Calculated properties

Q: What does r2SCAN+rVV10 give for selenium-site antimony (SbSe) in orthorhombic GeSe?
A: The d_min(Sb–Ge), q = +1 is 2.69 angstrom, the distance of the Sb atom from the lattice site, charge +1 is 0.42 angstrom, the d_min(Sb–Ge), q = 0 is 2.69 angstrom, the distance of the Sb atom from the lattice site, charge 0 is 0.13 angstrom, the d_min(Sb–Ge), q = -1 is 2.68 angstrom and the distance of the Sb atom from the lattice site, charge -1 is 0.18 angstrom.

Task: estimate the transition-state theory on ωB97M-V//r2SCAN+rVV10 result for the reaction O-SiH2(NHtBu)* + H2O → O-SiH2(OH)* + tBuNH2 (co-reactant's ligand exchange; following O-H* + SiH2(NHtBu)2 → O-SiH2(NHtBu)* + tBuNH2; the grafted Si is bonded to one O of the surface) on amorphous SiO2 with an areal OH density of 4.1 groups/nm² (in-plane supercell area 1.45 nm²) (remark: r2SCAN+rVV10 missed its lab check on barriers; a higher saddle may lie on the way; one patch of a glass that a learned potential made).
Answer: common logarithm of the barrier-crossing frequency per free site, in s⁻¹, from the gas at 1 Torr and 100 °C 4.7, common logarithm of the barrier-crossing frequency per free site, in s⁻¹, from the gas at 1 Torr and 200 °C 4.3, common logarithm of the barrier-crossing frequency per free site, in s⁻¹, from the gas at 1 Torr and 300 °C 4.0, common logarithm of the barrier-crossing frequency per free site, in s⁻¹, from the gas at 1 Torr and 400 °C 3.9, log10 of the rate constant in s⁻¹ from the adsorbed state at 100 °C 10.4 and log10 of the rate constant in s⁻¹ from the adsorbed state at 200 °C 10.9

Task: estimate the B2GP-PLYP-D3(BJ)//ωB97X-D3(BJ) result for the gas-phase dissociative ionization e⁻ + TiCl2(OH) → TiCl(OH) + Cl⁺ + 2 e⁻ (remark: not checked against measurements).
Answer: 0 K thermochemical threshold energy 17.55 eV

Task: estimate the LAK on r2SCAN geometries result for a Ga atom (bonded to 4 O at 1.85 to 1.90 Å) in amorphous multicomponent oxide with In, Ga and Zn cations in a mole ratio of 5:1:6 (quenched structure 4, no defects) (remark: such values missed their lab check; a learned potential made the glass).
Answer: nuclear quadrupole coupling constant C_Q of ⁷¹Ga 15.9 MHz